Simulation summary

| formula | case | method | remark | result |
|---|---|---|---|---|
| fluorinated silica glass (SiOF) at 7 at.% F (simulated as Si36F8O68) | one Cl2 molecule, at the transition state in the bottleneck of one simulation cell, within a ring of 9 Si and 9 O, centered 2.36 Å from the nearest atom of the unperturbed glass, shortest contact Cl···O 2.72 Å | r2SCAN+rVV10 | the glass is a bond-switching model | maximum guest harmonic frequency in the frozen-host approximation 560 cm⁻¹; 2nd highest harmonic normal-mode frequency of the gas species with the glass network fixed 210 cm⁻¹; harmonic wavenumber ν̃ of the 3rd highest guest mode in a rigid glass matrix 180 cm⁻¹; 4th highest harmonic frequency of the guest (host atoms fixed) 130 cm⁻¹; 5th highest harmonic frequency of the guest (host atoms fixed) 120 cm⁻¹ |
| gaseous Cu(nacnac)(CO)⁺ | doublet, cation of: carbonyl(N,N'-dimethyl-2,4-pentanediiminato)copper | ωB97X-D3(BJ) | - | copper–nitrogen distance (centre to ligand) 1.991 angstrom; copper–carbon distance (centre to ligand) 1.862 angstrom; angle subtended at Cu by C and N 131 deg; N–Cu–N angle 99 deg |